{"compound": "Ba2TcO3", "space_group": "Immm, orthorhombic", "method": "DFT-r2SCAN", "max. atomic moment [μB]": 1.62, "J_s [T]": 0.00, "abs((N_↑ − N_↓)/(N_↑ + N_↓)) at E_F [%]": 0.00, "ferromagnetic stabilization energy relative to the lowest competing magnetic order [meV per magnetic atom]": -166}
{"compound": "ZrCoPd2", "space_group": "Cm", "method": "DFT-r2SCAN", "average volume per atom [Å3/atom]": 15.2}
{"compound": "Zn3GaN3", "space_group": "Cm, monoclinic", "method": "DFT-r2SCAN", "average volume per atom [Å3/atom]": 11.8}
{"compound": "Ti2Fe2Co2SnGe", "space_group": "P4mm, tetragonal", "system": "double counting: fixed, bands: pbesol, kelvin: 600", "method": "PBEsol+DMFT at 600 K with a fixed double counting", "relative DMFT spectral weight of the magnetic ions at the poorer gap edge (taken as 0 for no gap or a gap set by a wide band) [%]": 0.00}